Computed values

Task: estimate the r2SCAN molecular dynamics result for the recoil ejection of O from the surface of bare α-Al2O3(0001) (kick 25° from the outward normal at a random open azimuth to the O atom, which has 3 O-Al bonds to the surface and lies 0.14 Å below the highest atom, 1.37 nm² cell at 0 K, one trajectory after a recoil of 14.09 eV).
Answer: gain in potential energy (at 4.92 fs) 1.52 eV, gain in potential energy (at 9.47 fs) 3.55 eV, gain in potential energy (at 14.58 fs) 5.70 eV, gain in potential energy (at 20.47 fs) 7.08 eV, gain in potential energy (at 28.18 fs) 7.81 eV and gain in potential energy (at 35.47 fs) 8.27 eV

Q: What does rev-vdW-DF2 give for the reaction NHN* → NH* + N* on Ru(10-11) (remark: this method missed its lab check)?
A: The activation barrier from the adsorbed reactant is 0.50 eV.

Q: What does rev-vdW-DF2 give for CH3CH2CH3 adsorbed on δ-Ni2Si(100) (b < a < c setting) with Ni termination?
A: The zero-point energy change on adsorption is -0.01 eV, the net Bader charge on the adsorbate is 0.02 e, the work function change on adsorption (one adsorbate per 1.05 nm²) is -0.65 eV and the highest harmonic wavenumber of the adsorbate is 3026 cm-1.

Task: estimate the optB88-vdW//rev-vdW-DF2 result for the reaction BF* + H* → HF* + B* on Ir(111) (remark: not checked against measurements).
Answer: reaction energy (each species adsorbed separately) 2.25 eV

Q: What does ωB97M-V/SMD//B3LYP-D4 with no outer waters give for the aqueous equilibrium [Ru(H2O)6]³⁺ + H2PO4⁻ ⇌ [Ru(H2PO4)(H2O)5]²⁺ + H2O (ligand, in any protonation state: phosphate) (remark: this method missed its lab check; the method's mean absolute error on like measurements is 8.1 log units)?
A: The log10 of the binding constant at 25 °C is 11.6 and the standard Gibbs energy of reaction at 25 °C is -66.1 kJ/mol.

Task: estimate the rev-vdW-DF2 result for a 2-atom Rh nanocluster on OH- and H-functionalized Si(100)-(2×1) (one of each per dimer, all OH along one edge of the row) (best structure found, including reacted configurations) (remark: the same calculation in r2SCAN+rVV10 missed its lab check; an atom lies within the surface; it reacts with the surface, and a lower structure may well be missing).
Answer: energy per atom relative to the bulk metal 0.71 eV and binding energy per atom against free atoms (positive if bound) 5.40 eV

Q: What does ωB97M-V//r2SCAN+rVV10 give for the reaction InCl3(THF)2* + 3 H* (on O) → In vacancy holding 3 H + InCl3(THF)2(g) at a top In atom (originally bonded to 5 O) on clean In2O3(111) surface of the bixbyite phase (1.78 nm² supercell) (remark: not checked against measurements; a state may be metastable)?
A: The desorption energy of the etch product is 2.75 eV.

Task: estimate the PBE0-D3(BJ) result for the gas-phase reaction Al(OH)3 → Al(OH)2 + OH.
Answer: Al-O distance to the leaving ligand in the reactant 1.688 Å, total Wiberg-Mayer bond order to the leaving ligand 0.79, relaxed force constant of the bond that breaks 416 N/m, Bader charge on the leaving ligand in the reactant -0.84 e and electronic dissociation energy to unrelaxed fragments 527 kJ/mol

Q: What does RPBE//rev-vdW-DF2 give for the reaction Co(acac)2(g) + 2 SiH2Cl2(g) → CoSi2(s) + 3 C2H2(g) + 4 CO(g) + 4 H2(g) + 4 HCl(g) (acac: acetylacetonate) (remark: this method missed its lab check, putting depositions too far uphill)?
A: The electronic reaction energy is 13.02 eV, the reaction free energy with each gas at 1 bar (200 °C) is 3.42 eV, the reaction free energy with each gas at 1 bar (300 °C) is 1.73 eV and the reaction free energy with each gas at 1 bar (400 °C) is 0.03 eV.

Task: estimate the r2SCAN+rVV10 result for the reaction Sc* + 3 F* + pyridine(g) → Sc vacancy + ScF3(py)(g) (py = pyridine) at a top Sc atom (originally bonded to 5 F) on 5-coordinated surface site of ScF3 (100) (1.62 nm² supercell) (remark: not checked against measurements; the vacancy's form may be peculiar to r2SCAN+rVV10).
Answer: overall reaction energy per atom removed 3.80 eV

Q: What does ωB97M-V/SMD//B3LYP-D4 with 12 explicit outer waters give for the aqueous [Co(C4H4O6)(H2O)4]⁺ ion (octahedral, singlet, ligand bound by 1 alcohol O and 1 carboxyl O, protonated at alcohol O and carboxyl O; ligand, in any protonation state: L-tartrate)?
A: The total intrinsic atomic orbital charge on the outer waters is 0.44 e.

Task: estimate the CCSD(T)//PBE0-D3(BJ) result for the gas-phase reaction YCp2(SMe) → YCp2 + SMe (remark: not checked against measurements; the program warned about an electronic state).
Answer: bond dissociation enthalpy at 298 K 385.0 kJ/mol

Q: What does LC-ωPBE-D3(BJ)/SMD//B3LYP-D4 give for HCl-mediated Si–O bond scission in the SiO2 model cluster Si(OH)3-OSiH3 in water (reactants plus 3 explicit H2O, preformed etchant complex conc. 1 M, associative mechanism) (remark: this method missed its lab check; a structure keeps a stray imaginary mode)?
A: The Gibbs energy of the intermediate relative to the separated reactants (adduct, 25 °C) is 75.4 kJ/mol.

Task: estimate the DFT (PBEsol) result for W_3 cluster adsorbed on bare tetragonal W2N(001) adopting the β-Mo2N structure (energetically preferred flat adsorption geometry) (remark: the surface is metastable, as it has a lower form).
Answer: shortest W-W distance within the cluster 2.56 Å, shortest distance to a surface N atom 1.97 Å, net Bader charge on the cluster 0.05 e, net Hirshfeld spin moment on the cluster 0.5 μB and adhesion energy against the free cluster frozen in this shape (positive if bound) 14.79 eV

Q: What does DFT (r2SCAN) give for a Ga atom (bonded to 4 O; 3.90 Å from the defect) at interstitial H (charge -1; as H on metal; nearest metals Ga at 1.5 Å, Zn at 1.7 Å, Ga at 2.9 Å, Ga at 3.3 Å and Ga at 3.4 Å) in amorphous 1:4:1 indium-gallium-zinc oxide (remark: not checked against measurements; a learned potential made the glass; usually not the lowest form at this charge; without the cell's charged background, about 0.2 eV higher per unit of positive charge; with the core hole its sign may differ)?
A: The initial-state Ga 1s binding-energy shift (relative to its element's mean in the defect-free film) is 0.20 eV and the initial-state Ga 1s binding-energy shift (relative to the same atom without the defect) is 0.05 eV.

Q: What does ωB97M-V without VV10//ωB97X-D3(BJ) give for gaseous TaEt (name: ethyltantalum)?
A: The dipole moment is 0.13 D.